Simulation summary

1. Ti₃PdZn₂ (Pmmm, orthorhombic), metal: Zn: r²SCAN lower limit of the electrochemical stability window vs. Zn 0.18 V, Zn capacity of the first reduction step 141 mAh/g, oxidation potential vs. Zn metal 0.18 V, gravimetric capacity from zinc released in the initial oxidation step 141 mAh/g